{"compound": "triclinic Bi2O8Sb4Te", "space_group": "P-1", "method": "PBEsol", "computed band gap [eV]": 1.35}
{"compound": "alpha-BeO4S", "system": "pressurized to 1.5 GPa", "method": "PBE0@PBE", "computed band gap [eV]": 9.93}